RPBE ΔSCF on r2SCAN+rVV10 geometries predicts that a surface Cu atom (bonded to 8 Cu, and to C and Ru of the adsorbate; 0.1 Å above the adsorbate-free surface's top heavy atom) beside intact adsorbed Ru(EtCp)2 on bare Cu(100) (coverage 0.99 per nm²) (remark: its lab check passed, but had no case like this; partly dissociated, with a bond stretched by over 18%) has a core-level Cu 2p3/2 binding energy (from the Fermi level, calibrated to one measured line) of 932.82 eV and a core-level Cu 2p3/2 binding-energy shift (relative to the substrate's own line) of 0.01 eV.